1. low-density non-crystalline InGaZnO<sub>4</sub> (mass density 4.75 g/cm³), Zn atom (bonded to 3 O and 1 H; to 3 O without the defect; 1.83 Å from the defect) at interstitial H (charge -1; as H on metal; nearest metals Ga at 1.7 Å, Zn at 1.8 Å, Ga at 3.1 Å, In at 3.4 Å and In at 3.5 Å): LAK on r2SCAN geometries (remark: such values missed their lab check; a learned potential made the glass; usually not the lowest form at this charge; the sign means little, as η is near 1) ⁶⁷Zn quadrupole coupling C_Q (eQV_zz/h) 49.9 MHz